DFT results

We ran PW91 on NaCl-type tin antimonide (remark: without LO-TO splitting) and found that its highest zone-center phonon frequency is 72 cm-1.
We ran GW (G0W0@PBE) on SiGe (space group R-3m, rhombohedral) and found that its calculated band gap is 0.96 eV. When Si0.5Ge0.5 (alloy, amorphous) is measured, the optical gap is 1.45 eV (film, hydrogenated a-Si,Ge:H, about 50 at.% Ge, glow discharge, Tauc plot).